Calculated properties

[DFT (PBEsol)] interstitial O at the asymmetric 61.9° grain boundary (1 -5 5)/(-7 -1 1) (Σ17) in bcc Mo, site ranked 57 of 60 from the most stable by a learned potential, 0.71 solute atoms per nm² (remark: not checked against measurements): segregation energy, E_seg = E(segregated) − E(most stable site in bulk Mo) = -0.56 eV